DFT results

According to HSE12s, LiNi<sub>2</sub> in No. 62 (at the lattice parameters of MgNi<sub>2</sub>) has an electronic density of states near the Fermi level (within about 0.4 eV) of 0.266 states/eV per atom, a spin polarisation near the Fermi level of -9.13 % and a maximum site-projected spin moment of 1.045 μB.

According to MACE-MPA-0 (machine-learned potential), CoPt<sub>3</sub>Ni<sub>2</sub>Ti<sub>3</sub> in No. 44 has a softest optical mode frequency at q = 0 (negative if unstable) of -112.3 cm^-1.

At the DFT-PBEsol level, ScMnPb in No. 62 shows an electronic density of states near the Fermi level (within about 0.4 eV) of 0.928 states/eV per atom and a maximum site-projected spin moment of 3.320 μB.

According to vdW-DF, ZnTiF<sub>6</sub> in No. 225 has an arithmetic mean of the Voigt and Reuss shear moduli of 24.87 GPa, a Young's modulus (Voigt–Reuss–Hill average) of 66.81 GPa, a C<sub>11</sub> of 141.9 GPa, a C<sub>12</sub> of 35.57 GPa and a C<sub>44</sub> of 14.12 GPa.